With r2SCAN meta-GGA, we obtain for the yttrium platinum silicide Y₃Pt₄Si₂ [C2/m] an imaginary part of the interband dielectric function at 3 eV of 11 and an imaginary part of the interband dielectric function at 5 eV of 7.4.

With r²SCAN+rVV10, we obtain for K9O2Br3F [P-3m1] a zz component of the O electric-field-gradient tensor in its principal axis system of 0.04 ×10²¹ V/m², an O quadrupolar asymmetry parameter ηQ of 0.00, an absolute value of the nuclear quadrupole coupling constant of oxygen of 0.025 MHz, a highest ν_NQR(O) of 0.007 MHz and a zz component of the F electric-field-gradient tensor in its principal axis system of 0.03 ×10²¹ V/m².

Calculations on Pd6Al5 [Immm] with r2SCAN meta-GGA yield a density of electronic states at εF of 0.33 per eV per atom.

Calculations on Yb2Au3Sn2 [R-3m] with r2SCAN meta-GGA yield an unscreened plasma energy of the conduction electrons of 2.72 eV, a minimum unscreened plasma energy over polarizations of 2.03 eV, a lowest plasmon energy of 12.43 eV, a plasmonic FOM (−Re ε/Im ε) at 633 nm of 0.01, an opaque-surface solar absorptance α_sol of 38 % and a daylight transmittance of a 10 nm film of 20 %.